DFT-HSE06 run on Zn2MgSrGe2 (P-3m1), (0001)-plane biaxial strain: -0.8% finished: wavenumber of the lowest-lying optical phonon at the Brillouin zone centre (negative if imaginary) = 51.68 cm-1
DFT-HSE06 run on Mo6IrPt (P4/mmm) finished: average DOS within approximately ±0.2 eV of the Fermi level = 0.704 states/eV per atom
PET-OMAD-S (machine-learned potential) run on InScN2 (R-3m) finished: wavenumber of the lowest-lying optical phonon at the Brillouin zone centre (negative if imaginary) = 145.9 cm-1
DFT-HSE06 run on Zn2Cd3Se3STe (Cm), under uniaxial strain of +1% in the [010] direction finished: calculated direct band gap = 1.370 eV, energy relative to the unstrained structure = 0.461 meV/atom, σ (uniaxial, tension positive) = 0.549 GPa
DFT-HSE06 run on Ag5H4F (R-3m) finished: me* = 0.11 m0
DFT-r2SCAN run on InBaGe (P3m1) finished: lattice parameter a = 4.587 angstrom, length of lattice vector c = 5.232 angstrom, ρ_calc = 5.657 g cm⁻³, average distance from each atom to its closest neighbor = 2.963 angstrom
DFT-PBEsol run on Cr4C5 (I4/m) finished: mean atomic volume = 9 Å³/atom
r²SCAN+D3(BJ) run on ZnPtBa (P63/mmc) finished: mean atomic volume = 26 Å³/atom
DFT-r2SCAN run on silver indium diselenide (AgInSe2) (R-3m), under uniaxial strain of -0.75% in the [1-100] direction finished: mean ε_trans = 0.253 %
DD-PBE0 run on Ag6AsPS8 (Pm), -2.4% uniaxial strain along [100] finished: calculated direct band gap = 1.793 eV
DFT-r2SCAN run on Zn4MgSeTe4 (R3m) finished: mean atomic volume = 28 Å³/atom
MACE-MPA-0+D3(BJ) (machine-learned potential) run on BiGaBa2O6 (Fm-3m) finished: wavenumber of the lowest-lying optical phonon at the Brillouin zone centre (negative if imaginary) = 44.56 cm-1
DFT-r2SCAN run on ZnBeGe2N4 (I-4) finished: mean atomic volume = 10 Å³/atom
DFT-PBEsol run on Cr3Si-type PtTi3, (111)-plane biaxial strain: -2% finished: wavenumber of the lowest-lying optical phonon at the Brillouin zone centre (negative if imaginary) = 116.3 cm-1
HSE12 run on Ti3Mo2Si2C7 (R3m), -1.5% biaxial strain in the (0001) plane finished: mean atomic volume = 12 Å³/atom
revPBE0 run on CrLi2OBr5 (Cm) (remark: doubtful: it relaxed to a cell whose proportions differ from the given one's by over 8%) finished: mean atomic volume = 32 Å³/atom